* one Kr atom on free-standing pristine hexagonal bilayer SiO2: transition-state theory on RPBE-D3(0) on r2SCAN+rVV10 geometries (remark: not checked against measurements; rough, by a factor of ten or more; no tunnelling) log10(rate/s⁻¹) for single-pore barrier crossing from the gas (p = 1 bar, T = 25 °C) -32.2, log10(rate/s⁻¹) for single-pore barrier crossing from the gas (p = 1 bar, T = 400 °C) -11.1
* one Ar atom on free-standing monolayer h-BN with a divacancy: transition-state theory on r2SCAN+rVV10 (remark: not checked against measurements; bonds of the sheet break open; rough, by a factor of ten or more; no tunnelling) log10(rate/s⁻¹) for single-pore barrier crossing from the gas (p = 1 bar, T = 25 °C) -40.0, log10 of the permeation rate prefactor (s⁻¹ per pore, from the gas phase at 1 bar, 25 °C) 5.3, log10(rate/s⁻¹) for single-pore barrier crossing from the gas (p = 1 bar, T = 400 °C) -14.5, log10 of the permeation rate prefactor (s⁻¹ per pore, from the gas phase at 1 bar, 400 °C) 5.6
* one H2 molecule on free-standing nanoporous graphene (one C6 ring removed, 6 pore-edge C atoms replaced by O): transition-state theory on RPBE-D3(0) on r2SCAN+rVV10 geometries (remark: not checked against measurements; rough, by a factor of ten or more; no tunnelling) log10(rate/s⁻¹) for single-pore barrier crossing from the gas (p = 1 bar, T = 25 °C) 6.5, log10(rate/s⁻¹) for single-pore barrier crossing from the gas (p = 1 bar, T = 400 °C) 7.5
* isolated Ne atom on suspended monolayer h-BN with one N monovacancy, the relaxed defect's two sides differ, and one is called the upper: transition-state theory on r2SCAN+rVV10 (remark: not checked against measurements; rough, by a factor of ten or more; no tunnelling) log10(rate/s⁻¹) for single-pore barrier crossing from the gas (p = 1 bar, T = 25 °C) -96.3, log10 of the permeation rate prefactor (s⁻¹ per pore, from the gas phase at 1 bar, 25 °C) 5.3, log10(rate/s⁻¹) for single-pore barrier crossing from the gas (p = 1 bar, T = 400 °C) -39.3, log10 of the permeation rate prefactor (s⁻¹ per pore, from the gas phase at 1 bar, 400 °C) 5.7
* one sulfur atom on defect-free free-standing single-layer hexagonal BN: transition-state theory on r2SCAN+rVV10 (remark: not checked against measurements; bonds of the sheet break open; the atom probably desorbs more easily than it passes; rough, by a factor of ten or more; no tunnelling) base-10 logarithm of the through-sheet barrier-crossing rate in s⁻¹ (from the landing position, 25 °C) -99.9, log10 of the prefactor for crossing the barrier through the sheet in s⁻¹ (from where it lands, 25 °C) 11.8, base-10 logarithm of the through-sheet barrier-crossing rate in s⁻¹ (from the landing position, 400 °C) -37.6, log10 of the prefactor for crossing the barrier through the sheet in s⁻¹ (from where it lands, 400 °C) 11.9
* single Se atom on a freestanding 1H-WS2 monolayer with one S vacancy in the top surface: transition-state theory on HSE06-D3(BJ) on r2SCAN+rVV10 geometries (remark: not checked against measurements; bonds of the sheet break open; the guest pulls one of the sheet's atoms from its place; the atom probably desorbs more easily than it passes; rough, by a factor of ten or more; no tunnelling) log10 of the rate of crossing the barrier through the sheet in s⁻¹ (from where it lands from above, 25 °C) -133.8, log10 of the rate of crossing the barrier through the sheet in s⁻¹ (from where it lands from above, 400 °C) -52.3
* one Ar atom on free-standing pristine monolayer 1H-MoS2: transition-state theory on HSE06-D3(BJ) on r2SCAN+rVV10 geometries (remark: not checked against measurements; rough, by a factor of ten or more; no tunnelling) log10(rate/s⁻¹) for single-pore barrier crossing from the gas (p = 1 bar, T = 25 °C) -221.6, log10(rate/s⁻¹) for single-pore barrier crossing from the gas (p = 1 bar, T = 400 °C) -95.1
* one Br atom on free-standing monolayer h-BN with a divacancy: transition-state theory on r2SCAN+rVV10 (remark: not checked against measurements; bonds of the sheet break open; only between two bound sites, not for getting free; leaving the opening costs more; rough, by a factor of ten or more; no tunnelling) base-10 logarithm of the through-sheet barrier-crossing rate in s⁻¹ (from the landing position, 25 °C) -2.0, log10 of the prefactor for crossing the barrier through the sheet in s⁻¹ (from where it lands, 25 °C) 12.2, base-10 logarithm of the through-sheet barrier-crossing rate in s⁻¹ (from the landing position, 400 °C) 5.9, log10 of the prefactor for crossing the barrier through the sheet in s⁻¹ (from where it lands, 400 °C) 12.2
* one S atom on free-standing graphene with a six-atom hole (one ring) whose 6 rim atoms are replaced by O: transition-state theory on RPBE-D3(0) on r2SCAN+rVV10 geometries (remark: not checked against measurements; assumes that the spin changes freely; rough, by a factor of ten or more; no tunnelling) base-10 logarithm of the through-sheet barrier-crossing rate in s⁻¹ (from the landing position, 25 °C) -19.5, base-10 logarithm of the through-sheet barrier-crossing rate in s⁻¹ (from the landing position, 400 °C) -1.2
* one He atom on free-standing monolayer h-BN with a four-atom hole (one N and its three neighbours) whose 6 rim atoms are replaced by O: transition-state theory on RPBE-D3(0) on r2SCAN+rVV10 geometries (remark: not checked against measurements; rough, by a factor of ten or more; no tunnelling) log10(rate/s⁻¹) for single-pore barrier crossing from the gas (p = 1 bar, T = 25 °C) 4.5, log10(rate/s⁻¹) for single-pore barrier crossing from the gas (p = 1 bar, T = 400 °C) 6.1
* one CO2 molecule on free-standing monolayer h-BN with a ten-atom hole (two fused rings) whose 8 rim atoms each carry one H, the relaxed defect's two sides differ, and one is called the upper: transition-state theory on rev-vdW-DF2 on r2SCAN+rVV10 geometries (remark: not checked against measurements; rough, by a factor of ten or more; no tunnelling) log10(rate/s⁻¹) for single-pore barrier crossing from the gas (p = 1 bar, T = 25 °C) 4.6, log10(rate/s⁻¹) for single-pore barrier crossing from the gas (p = 1 bar, T = 400 °C) 5.4
* one Kr atom on free-standing graphene with a six-atom hole (one ring): transition-state theory on HSE06-D3(BJ) on r2SCAN+rVV10 geometries (remark: not checked against measurements; rough, by a factor of ten or more; no tunnelling) log10(rate/s⁻¹) for single-pore barrier crossing from the gas (p = 1 bar, T = 25 °C) -1.7, log10(rate/s⁻¹) for single-pore barrier crossing from the gas (p = 1 bar, T = 400 °C) 2.7